Computed values

| compound | space group | theory | result |
|---|---|---|---|
| Sc6Ni12Cu6Ga14Ge | Pmm2, No. 25 | DFT (r2SCAN) | ΔHf -0.49 eV per atom |
| Li2BeO2 | Pmma | DFT (r2SCAN) | cell volume per atom 7.6 Å3/atom |
| SnIrS4 | P2/m, No. 10 | r²SCAN+rVV10 | magnetic moment 0.00 μB per atom |
| Sc3Zr3OsSb2 | P-62m, No. 189 | DFT-PBEsol | magnetic moment 0.00 μB per atom |
| NbTc2 | I4/mmm, No. 139 | DFT (r2SCAN) | ΔHf -0.12 eV per atom |
| SnGeO | Ama2, No. 40 | r²SCAN+rVV10 | cell volume per atom 18.9 Å3/atom |
| Cu5MnSc6O13 | P-6m2 | r²SCAN+U | net magnetisation per magnetic atom with non-collinear spins allowed 0.00 μB |
| Y8CoRhPd6Sb8 | F-43m, No. 216 | r²SCAN+rVV10 | cell volume per atom 23.2 Å3/atom |